Within HSE06-D3(BJ)//r2SCAN+rVV10 with a ωB97M-V cluster correction, the etch step (*Si)SiCl3 → *SiCl + SiCl2(g) (SiCl2 leaving; once the site has reacted with 2 HCl) on Si(111), with one H on each top Si atom (1.15 nm² cell) (remark: r2SCAN+rVV10 missed its lab check on barriers) is found to have an activation energy Ea of 1.91 eV, a reverse barrier from the adsorbed products of 0.65 eV and an effective activation energy Ea,eff (largest uphill climb from any state to a later one, desorption included) of 1.91 eV.
Within RPBE//r2SCAN+rVV10, the etch step *WO2Cl + *Cl → WO2Cl2(g) (the W is an adatom, and takes Cl from the terrace) on (110) surface of tungsten carrying 5.3 Cl per nm² on the terrace (1.13 nm² cell) (remark: not checked against measurements; a higher saddle may lie on the way) is found to have an activation energy Ea of 1.12 eV, a reverse barrier from the adsorbed products of 0.14 eV and an effective activation energy Ea,eff (largest uphill climb from any state to a later one, desorption included) of 2.11 eV.